Computed values

Formula, Symmetry, Functional, Result
Ga3As3Te4Se2, #2, hybrid DFT (HSE06), calculated band-gap energy 0.00 eV
GaIn3P2Sb2, #8, HISS+SOC, reciprocal of the direction-averaged inverse hole effective mass 0.110 m_e
Zn3STe2, C222, DFT (r2SCAN), cell volume per atom 23.1 Å³ per atom
SnHf2S4Se2, #8, rVV10, cell volume per atom 24.5 Å³ per atom